First-principles data

compound; symmetry; method; volume [Å³/atom]
magnesium gallium aluminum oxide (MgGaAlO4); Imma; DFT-r2SCAN; 9.9
MgLuZn intermetallic; P-62m; SevenNet-l3i5 (machine-learned potential); 21.8
Ge3SeTe2; P3m1; DFT-HSE06; 26.1
magnesium tin oxide (MgSnO3); Cmcm; rigid-ion Morse (force field); 11.0